## Au8Ag3Ga2 (No. 65)
GGA-PBEsol results
bulk modulus: 121 GPa

## Ca2Hf2Ge2O9Cl (P1), far pair
PET-MAD-S 1.6 (machine-learned potential) results
remark: doubtful: the cells may differ in a second way, such as a distortion that only some of them made, so their differences needn't come from the stated change
energy of the pair relative to the two isolated defects: 0.274 eV